Calculations on ZrTaCN in P3m1 (-1.5% (0001) biaxial strain) with PBE yield a volume of 11.4 Å³ per atom.
With PBEsol+D3(BJ), we obtain for HgZn₃S₂Se₂ in Pmm2 a volume of 22.0 Å³ per atom.